Calculated properties

Crystal & System & Method & Remark & Result \\
\hline
OH adsorbed on Mo(110) with an Br precoverage of 5.3 nm⁻² & surface cell area 1.12 nm² & r²SCAN+rVV10//rev-vdW-DF2 & the same calculation in rev-vdW-DF2 missed its lab check on clean surfaces & E_form using H2O gas and H2 gas as references -1.17 eV; coverage-induced change in adsorption energy from the clean surface (positive if weaker) 0.39 eV \\
a Si dangling bond (backed by two Ge and one O) with P in place of the Si near the interface of HfO2/SiO2 on Si0.75Ge0.25(001) strained to Si & 0.4 Å into the Si0.75Ge0.25 from interface 4, the lower (001) face of Si0.75Ge0.25 against SiO2 & DFT (r2SCAN) & one site in one model; not checked against measurements & passivation reaction energy (negative if exothermic) exchanging atoms with black P and Si (Fermi level at mid-gap of Si0.75Ge0.25) -0.30 eV \\